Simulation summary

Calculations on WNb2TaC4 (R-3m, rhombohedral) (R-3m order with 20% unlike pairs) with MACE-MPA-0 (machine-learned potential) yield a formation energy of -0.38 eV per atom.